compound  case  theory  remark  d(F_ads–B_surf), shortest [Å]  d(O_ads–B_surf), shortest [Å]  max. Ru-F bond length (adsorbate) [Å]  internal Ru-O bond length of the adsorbate [Å]
RuOF4* on B-precovered Ru(0001), 23.6 B nm⁻²  simulation cell of 1.02 nm² in the surface plane  rev-vdW-DF2  it may split as it lands; the layer has a lower arrangement that the search missed; the search may have missed a lower arrangement of the layer  1.42  1.44  2.22  2.08